Computed values

| Formula | Symmetry | System | Theory | Remark | Highest-frequency Γ mode without LO–TO splitting [cm⁻¹] |
|---|---|---|---|---|---|
| dhcp Pd | P6$_3$/mmc, hexagonal | +1.6% uniaxial strain along [11-20], other dimensions held | GFN1-xTB (tight binding) | without LO-TO splitting | 184 |